First-principles data

crystal & symmetry & system & expt. & theory & result \\
\hline
Cu$_3$AsS$_3$Se & Cm & Ag-on-Cu substitution (Ag$_{\mathrm{Cu}}$) (site 1 of 2), 1 in 12 & - & r²SCAN & lattice constant a 7.642 Å; lattice constant b 7.605 Å; lattice constant c 6.503 Å; mean distance from the doped site to its 4 nearest neighbours 2.531 Å; change in volume per atom 1.771 % \\
CuIr$_2$La$_2$ & C2/m & - & - & r²SCAN & lattice constant a 9.544 Å; lattice constant b 5.823 Å; lattice constant c 4.308 Å \\
Ba2ZnO3 & C2/c & Fe substituting for Zn, 1 in 4 & - & HSE & lattice constant a 5.835 Å; lattice constant b 11.41 Å; lattice constant c 12.59 Å; mean distance from the doped site to its 4 nearest neighbours 2.001 Å; change in volume per atom -0.122 % \\
YCu4Ga8 & C2/m & - & - & r²SCAN & lattice constant a 10.16 Å; lattice constant b 8.719 Å; lattice constant c 5.216 Å \\
GaPtSi & P4/nmm & - & - & r²SCAN & lattice constant a 4.078 Å; lattice constant c 5.995 Å \\
Pd2Al & Pnma & - & - & r²SCAN & lattice constant a 5.412 Å; lattice constant b 4.087 Å; lattice constant c 7.776 Å \\
cadmium metastannate & Pnma & - & a = 7.8 Å (perovskite, monoclinic pseudocubic cell, 8 formula units, on the paper's own axes) & r²SCAN & lattice constant a 5.600 Å; lattice constant b 7.904 Å; lattice constant c 5.475 Å \\
Cr$_4$Nb$_4$CN$_3$ & Amm2 & Cl-on-N substitution (Cl$_{\mathrm{N}}$) (site 2 of 2), 1 in 6 & - & r²SCAN & lattice constant a 3.061 Å; lattice constant b 6.136 Å; lattice constant c 14.98 Å; mean distance from the doped site to its 6 nearest neighbours 2.390 Å; change in volume per atom 4.580 % \\
Co$_2$MnGe & Fm$\bar{3}$m & Ni-on-Co substitution (Ni$_{\mathrm{Co}}$), 1 in 16 & - & GGA-PBEsol & lattice constant a 5.662 Å; mean distance from the doped site to its 8 nearest neighbours 2.470 Å; change in volume per atom 0.467 % \\
ZnPt$_3$Sr$_2$Ge$_4$ & C222 & In-on-Ge substitution (In$_{\mathrm{Ge}}$) (site 3 of 3), 1 in 12 & - & r²SCAN & lattice constant a 6.292 Å; lattice constant b 6.236 Å; lattice constant c 10.24 Å; mean distance from the doped site to its 5 nearest neighbours 2.802 Å; change in volume per atom 1.683 % \\
SnAuZr$_4$C$_2$ & P$\bar{6}$m2 & - & - & r²SCAN & lattice constant a 3.359 Å; lattice constant c 14.37 Å \\
Zn$_4$SSe$_3$ & P$\bar{4}$m2 & Cd-on-Zn substitution (Cd$_{\mathrm{Zn}}$) (next to 4 Se), 1 in 16 & - & r²SCAN & lattice constant a 3.979 Å; lattice constant c 11.24 Å; mean distance from the doped site to its 4 nearest neighbours 2.602 Å; change in volume per atom 1.543 % \\
TiMo3S5Se3 & P3m1 & - & - & r2SCAN+D3(BJ) & lattice constant a 3.254 Å; lattice constant c 25.00 Å \\
SrGe$_2$Br$_6$ & C2/m & - & - & r2SCAN+rVV10 & lattice constant a 17.20 Å; lattice constant b 4.177 Å; lattice constant c 8.035 Å; density 4.139 g/cm³; mean distance to the nearest neighbour 2.825 Å; β of the conventional cell 98.20 ° \\
VRu5 & P1 & - & - & r²SCAN & lattice constant a 2.708 Å; lattice constant b 5.042 Å; lattice constant c 6.340 Å; density 11.40 g/cm³; mean distance to the nearest neighbour 2.627 Å; mean distance from V to its 12 nearest neighbours 2.670 Å \\
Ti4SiN3 & P63/mmc & Sn substituting for Si, 25% Sn & - & r²SCAN & lattice constant a 3.009 Å; lattice constant c 22.79 Å; mean distance from the doped site to its 12 nearest neighbours 2.966 Å; change in volume per atom 2.122 % \\